How well do first-principles methods describe Sc5Ir4Si10 (P4/mbm)?

### Band gap
| source | value | notes |
|---|---|---|
| DFT-r2SCAN | 0.00 eV | calculated |
| measured | 0 eV | a metal, no gap |